Calculated properties

compound	space group	system	functional	remark	result
rutile titanium(IV) oxide	P42/mnm, #136	H(i)-H(i) pair, charge 0, spin 1, about C1 symmetry, nucleus: Ti with 6 O at 1.98 to 2.04 Å, with the most spin	r2SCAN on HSE06 geometries	not checked against measurements	C_Q(⁴⁷Ti) 19.0 MHz
gaseous ReO(NMe2)	-	name: (dimethylamido)oxorhenium	ωB97X-D3(BJ)	-	R_Re–O 1.678 angstrom; R_Re–N 1.880 angstrom; angle subtended at Re by N and O 133 °
a-InZnO (In:Zn = 1:1)	-	O atom (bonded to 2 In and 2 Zn; 3.98 Å from the defect) at an O vacancy holding one H (charge +1; as H on metal; the missing O was bonded to 3 In and 1 Zn; nearest metals Zn at 1.9 Å, In at 2.2 Å, In at 2.6 Å, In at 2.7 Å and Zn at 2.7 Å)	DFT-r2SCAN	not checked against measurements; a learned potential made the glass; without the cell's charged background, about 0.2 eV higher per unit of positive charge; with the core hole its sign may differ	O 1s binding energy shift without final-state effects, relative to the O average in the defect-free film -0.12 eV; initial-state oxygen 1s core-electron binding energy minus that of the same atom without the defect 0.02 eV
Sn solute atom at the Σ9 (114) symmetric tilt grain boundary about the [1-10] axis in body-centred cubic Mo	-	area per solute atom of 0.84 nm²	DFT-PBEsol	only its sign in r2SCAN was checked against measurements	effect of solute on work of separation, per solute atom, Rice-Wang (positive = cohesion-enhancing, negative = embrittling), without solute rearrangement to other surface sites -1.25 eV
bare W(110) surface	-	reaction [C2H5O]* + Hf(MeCp)2Me(OMe) → Me* + [C2H5O]Hf(MeCp)2(OMe) (Hf(MeCp)2Me(OMe) = methoxo(methyl)bis(methylcyclopentadienyl)hafnium) at a full inhibitor layer of ethanol (bound by EtOH → C2H5O* + ½ H2; 6.7 per nm²), less one molecule per cell,, 1.48 nm² supercell	rev-vdW-DF2//r2SCAN+rVV10	not checked against measurements; a higher saddle may lie on the way; an inhibitor lifts off the surface, over an unknown barrier; includes a rearrangement of the surface; the reference layer relaxed to a lower form; the top may be a constrained point on the way into the layer	transition-state energy relative to the separated reactants 2.17 eV
antiparallel bilayer of PtS2 on GaS with its upper layer shifted 7/12 of the cell's long diagonal from AbbA AcB stacking	-	sites lettered from the bottom, anions in capitals, strained to a common lattice, AbbA BaC is at 1/3	r2SCAN+rVV10	not checked against measurements	total energy relative to the AbbA BaC-stacked bilayer 8.51 meV per unit cell; vertical separation between the closest atomic planes of neighboring layers 3.133 angstrom; electrostatic potential of the top vacuum region relative to the bottom one -155.6 mV
hydroxylated monoclinic HfO2(-111), with 2.3 terminal OH and 2.3 bridging OH per nm²	-	N atom (bonded to 2 C and Hf; accepting an H bond from O; one of 2 alike) of intact adsorbed HfCp(NMe2)3, coverage 0.76 per nm²	HSE06 ΔSCF on r2SCAN+rVV10 geometries	not checked against measurements	ΔBE(N 1s) vs. N bonded to 2 C and 1 Hf in HfCp(NMe2)3(g) 0.19 eV
Mn substituting for Al at the Σ5 (310)[001] symmetric tilt grain boundary in IrAl with the CsCl structure	-	area per solute atom of 0.85 nm²	DFT-r2SCAN	not checked against measurements	energy of the solute at its most stable segregation site minus that on a substitutional site in bulk IrAl -0.06 eV
isolated neutral F–Kr atom pair	-	state: lowest found, energy reference: free atoms	scalar-relativistic LDA	not checked against measurements	interaction potential at an internuclear distance of 1.6 Å 1.892 eV; interaction potential at an internuclear distance of 1.8 Å -0.065 eV; interaction potential at an internuclear distance of 2 Å -0.763 eV; interaction potential at an internuclear distance of 2.2 Å -0.888 eV; interaction potential at an internuclear distance of 2.4 Å -0.789 eV
bare Ir(111) surface	-	etch step CH3F(g) → CH3 (on 1 Ir) + F (on 1 Ir) (CH3F breaking its C-F bond), 1.02 nm² surface cell	r2SCAN+rVV10	not checked against measurements	pre-reaction adsorption energy, negative for a bound state -0.34 eV; energy of the product relative to the separated reactants -0.77 eV
Si(100)-(2×1), with one F on each dimer atom	-	F atom (bonded to Si of the surface; one of 2 alike) of reacted XeF2 (split into Xe (with no bond to the surface) and 2 × F (on Si)), coverage 0.85 per nm²	PBEsol ΔSCF on r2SCAN+rVV10 geometries	not checked against measurements; other products may be lower	F 1s binding energy shift relative to F bonded to Xe in gas-phase XeF2 0.52 eV
aqueous cleavage of the Si-O bond of Si(CH3)(OH)2-OSiH3 (a cluster model of a low-k organosilicate) by NH2OH (by its O)	-	1 M etchant, 3 more waters treated explicitly, associative channel	LC-ωPBE-D3(BJ)/SMD//B3LYP-D4	this method missed its lab check	largest free energy barrier at 25 °C measured from the reactants or any preceding minimum 100.3 kJ/mol; common logarithm of the transition-state theory (TST) rate per bond per second in 1 molar etchant at 25 °C -4.8
gas-phase reaction Hf(NEtMe)4 → HfH(NEtMe)3 + MeN=CHMe	-	-	ωB97M-V//PBE0-D3(BJ)	not checked against measurements	reaction enthalpy ΔH_r at T = 298 K 164.9 kJ/mol; Gibbs free energy of reaction at 298 K and 1 bar 112 kJ/mol; Gibbs free energy of reaction at 500 K and 1 bar 72 kJ/mol; Gibbs free energy of reaction at 700 K and 1 bar 32 kJ/mol
m-phase HfO2 (P21/c) containing gadolinium at 6.25% and niobium at 6.25% of all cations	-	fully relaxed Hf28Gd2Nb2O64 supercell, one special quasi-random structure	DFT (LDA)	not checked against measurements	shortest axis of the pseudocubic unit cell 5.062 angstrom; intermediate axis length of the pseudocubic unit cell 5.159 angstrom; maximum pseudocubic lattice parameter 5.222 angstrom
Al(CH3CH(CH2)CH3)3 adsorbed on Al-terminated θ-CuAl2(001) precovered with 1.6 acac per nm²	-	1.83 nm² cell, acac: acetylacetonate	rev-vdW-DF2	this method missed its lab check on clean surfaces; an adsorbed state may be short-lived	adsorption energy penalty vs. the clean surface (positive = weaker binding) 0.37 eV
wurtzite beryllium monoxide	-	C(Be)	r2SCAN with HSE06 band edges	an unsure finite-size correction; the host's gap may be too narrow	(2−/3−) thermodynamic transition level above the valence band edge 7.16 eV; (2−/3−) thermodynamic transition level below the conduction band edge 2.41 eV; (3−/4−) thermodynamic transition level above the valence band edge 8.01 eV; (3−/4−) thermodynamic transition level below the conduction band edge 1.55 eV
bare cubic TaN(100), distorted	-	C atom (bonded to 2 H, O and C) of intact adsorbed EtOH, coverage 0.65 per nm²	PBEsol ΔSCF on r2SCAN+rVV10 geometries	its lab check passed, but had no case like this; the thin slab distorts; the surface is metastable, as it has a lower form; the slab is probably too thin, so it may be 0.4 eV off; the hole is probably overscreened in this small cell	C 1s XPS peak position on a Fermi-referenced binding-energy scale calibrated with one measured line 287.66 eV
Mg-Hf co-doped wurtzite AlN with 12.5% Mg and 12.5% Hf on the cation sites	-	fully relaxed Al36Mg6Hf6N48 supercell, one special quasi-random structure	DFT-r2SCAN	the same calculation in r2SCAN+rVV10 missed its lab check	ε_∞ perpendicular to c 4.60; high-frequency relative permittivity ε_∞ along c 4.88
InGaZnO4 in the amorphous state	-	Ga atom (neighbours O at 1.79, 1.89 and 1.96 Å; H at 1.61 Å; nearest metal Zn at 2.68 Å; 1.61 Å from the defect) at interstitial H (charge -1; as H on metal; nearest metals Ga at 1.6 Å, Zn at 1.7 Å, In at 2.9 Å, Zn at 3.0 Å and Zn at 3.5 Å)	r2SCAN ΔSCF	not checked against measurements; a learned potential made the glass; usually not the lowest form at this charge; includes a lasting rearrangement of the glass; without the cell's charged background, about 0.2 eV higher per unit of positive charge	ΔE_B(Ga 2p) with respect to the pristine-film Ga average 0.47 eV
amorphous oxide with a metal composition of In:Ga:Zn = 2:3:1	-	O atom (bonded to 2 In and 1 Ga; 2.56 Å from the defect) at an O vacancy holding one H (charge +1; as H on metal; the missing O was bonded to 1 In and 2 Ga; nearest metals Ga at 2.0 Å, In at 2.0 Å, Ga at 2.4 Å, Ga at 3.5 Å and Zn at 3.5 Å)	LAK on r2SCAN geometries	such values missed their lab check; a learned potential made the glass	NQCC C_Q for ¹⁷O 4.35 MHz
the reaction dmpd* → CH3C(CH)CHC(CH2)CH3* + H* on Ru(0001)	-	dmpd: 2,4-dimethylpentadienyl	RPBE//rev-vdW-DF2	not checked against measurements	energy of reaction with all species adsorbed separately -0.43 eV
tetragonal (P42/nmc) ZrO2 doped with 12.5 cation% Si clustered on neighboring cation sites	-	Zr28Si4O64 cell at its equilibrium lattice parameters	DFT-PBEsol	not checked against measurements; the tetragonal cell is distorted, and is tetragonal only on average	shortest axis of the pseudocubic unit cell 5.034 angstrom; intermediate axis length of the pseudocubic unit cell 5.055 angstrom; maximum pseudocubic lattice parameter 5.155 angstrom
alpha-aluminum(III) oxide	-	Au(i)	DFT-HSE06	a lower state may be missing; spin-orbit coupling matters here, and is left out; the carriers may be the host's own; less sure for a partly filled d or f shell; the host's gap may be too narrow; the guest may have taken a host atom's site; this method missed its lab check	(+/−) thermodynamic transition level above the valence band edge 5.76 eV; (+/−) thermodynamic transition level below the conduction band edge 2.35 eV
a bilayer of WSSe (Se-W-S from the bottom) on WSSe (S-W-Se from the bottom) in AbA BcB stacking	-	sites lettered from the bottom, anions in capitals, doped by two symmetric gates, carriers at 300 K, atoms held fixed	rev-vdW-DF2	not checked against measurements	proportion of carriers residing in layer 1 from the bottom for a total sheet hole density of 3×10¹³ cm⁻² 0.46; proportion of carriers residing in layer 2 from the bottom for a total sheet hole density of 3×10¹³ cm⁻² 0.54; proportion of carriers residing in layer 1 from the bottom for a total sheet hole density of 1×10¹³ cm⁻² 0.45; proportion of carriers residing in layer 2 from the bottom for a total sheet hole density of 1×10¹³ cm⁻² 0.55; proportion of carriers residing in layer 1 from the bottom for a total sheet hole density of 0.3×10¹³ cm⁻² 0.45; proportion of carriers residing in layer 2 from the bottom for a total sheet hole density of 0.3×10¹³ cm⁻² 0.55